Computed values

compound & symmetry & system & functional & remark & result \\
\hline
Na2ZnO2 & Ibam & - & r2SCAN & - & D_calc 3.644 g/cm^3; avg. NN distance r_NN 2.100 Å; lattice constant a 5.570 Å; b-axis length 8.873 Å; c 5.286 Å; average Na-site bond length (10 nearest neighbors) 2.724 Å \\
Pb3STeSe & C2/m & - & TASK & doubtful & electron band mass 0.20 m_e \\
ScCoIr2B2 & Cccm & +2% (010) biaxial strain, out-of-plane dimension fixed & GAM & - & DOS near E_F (about ±0.4 eV) 0.518 states/eV per atom; ΔE vs. the undeformed cell 15.54 meV atom⁻¹; average in-plane stress (σ_xx + σ_yy)/2 (tensile > 0) 10.28 GPa \\
CaY2Ru & P4/mmm & - & optB88-vdW & - & heat of formation -0.24 eV atom⁻¹ \\
B3P2N & P3m1 & - & HSE06 & without LO-TO splitting & ω_max(Γ) 1143 1/cm \\
CdCu2GeTeSe3 & Cm & - & LDA & - & average volume per atom 23.5 Å^3/atom \\
W3Nb2MoRu3Ni3 & P-1 & - & r2SCAN & - & D_calc 12.83 g/cm^3; avg. NN distance r_NN 2.681 Å; lattice constant a 5.409 Å; b-axis length 5.426 Å; c 6.657 Å; average nearest-neighbor distance around Mo (CN = 12) 2.700 Å \\
KO3At & R3c & - & LDA & doubtful & average volume per atom 15.7 Å^3/atom \\
WRu2Zn & P4/mmm & - & PBEsol & - & directionally averaged resistivity–mean free path product 12.04 10⁻¹⁶ Ω m²; bulk resistivity × MFP, basal plane 8.641 10⁻¹⁶ Ω m²; ρλ figure of merit for c-axis transport 56.32 10⁻¹⁶ Ω m²; isotropic Poisson ratio (VRH) 0.337; longitudinal sound velocity v_l (polycrystalline) 5.322 km s⁻¹; v_t (polycrystal) 2.640 km s⁻¹ \\
wurtzite magnesium telluride & - & -1% [11-20] uniaxial strain & LDA & - & ΔE vs. the undeformed cell 0.343 meV atom⁻¹; uniaxial stress (tension positive) -0.341 GPa \\
Hf3S3SeTe2 & P31m & - & rVV10 & - & average volume per atom 26.3 Å^3/atom \\
Eu2Cu2In & Immm & - & r2SCAN & - & average volume per atom 23.4 Å^3/atom \\
PtNiTe4 & P2/m & - & LDA & - & DOS near E_F (about ±0.4 eV) 0.498 states/eV per atom \\
AgCuGa2Te3S & Cm & (001) plane strained biaxially by +1.5% & PBEsol & without LO-TO splitting & ω_max(Γ) 302 1/cm \\
InAlSe3 & R32 & - & r2SCAN & - & D_calc 5.437 g/cm^3; avg. NN distance r_NN 2.599 Å; lattice constant a 6.684 Å; c 17.94 Å; average Se-site bond length (4 nearest neighbors) 2.670 Å \\
Li2LaAlO4 & I-42m & (110) plane strained biaxially by +0.8% & LDA & - & calculated bandgap 4.77 eV \\